According to hybrid DFT (HSE06), La6IrO12 (space group R-3, #148) has a lattice constant a of 10.28 Å, a lattice constant c of 9.903 Å, a density of 6.694 g/cm³, a mean distance to the nearest neighbour of 2.185 Å, a shortest distance from La to its first shell of neighbours of 2.326 Å and a longest distance from La to its first shell of neighbours of 2.759 Å.
According to hybrid DFT (HSE06), Mo6PtRh (space group Pm-3) has a volume of 15 Å³ per atom.